Within MACE-MPA-0 (machine-learned potential), Pt₂NiIrAl₆ in P3m1, trigonal is found to have a lowest ω_opt(Γ) (< 0 if imaginary) of 67.29 cm^-1.
Hg2Cd2SeTe3 in P3m1 was studied in r2SCAN meta-GGA, where its mean atomic volume equals 34 Å³ per atom.